| Compound | Space group | Theory | Reflectivity (450 nm) [%] | Reflectivity (550 nm) [%] | Reflectivity (633 nm) [%] | Reflectivity (650 nm) [%] |
|---|---|---|---|---|---|---|
| La-Y-Zn-In compound LaYZnIn | #216 | r²SCAN | 58 | 55 | 56 | 56 |
| nickel boride Ni3B | #62 | r²SCAN | 49 | 60 | 63 | 64 |
| ZrVS4 | C2/m | r2SCAN+rVV10 | 31 | 36 | 35 | 35 |
| Sr2Rh3PdGa4 | P-4m2 | r²SCAN | 56 | 59 | 63 | 64 |
| hafnium tantalum niobium carbide HfTaNb2C4 | #10 | r²SCAN | 31 | 35 | 48 | 50 |
| Co-Ti-Ga compound Co2TiGa | #123 | r²SCAN | 55 | 56 | 52 | 51 |
| Hf3TaNi12 | P4/mmm | r²SCAN | 60 | 64 | 60 | 59 |
| Sr2AgSi2 | C2/m | r²SCAN | 38 | 38 | 38 | 39 |
| tantalum vanadium carbide Ta2VC2 | #166 | r²SCAN | 52 | 52 | 49 | 49 |
| Ta-Ni-Rh compound Ta2Ni3Rh3 | #47 | r²SCAN | 60 | 63 | 60 | 60 |
| Ca-Au-Sn compound Ca3Au4Sn2 | #12 | r²SCAN | 54 | 53 | 53 | 53 |
| Sc2Ir3Si | R-3m | r²SCAN | 56 | 56 | 59 | 60 |
| strontium ruthenium niobium oxide Sr2RuNbO6 | #87 | r²SCAN | 27 | 30 | 28 | 26 |
| BaRh3GeB | Cmcm | r²SCAN | 47 | 49 | 50 | 51 |
| Nb2Y2GeSi | #99 | r²SCAN | 55 | 49 | 48 | 49 |
| Rh-Au-Ga compound RhAuGa4 | #74 | r²SCAN | 49 | 56 | 71 | 73 |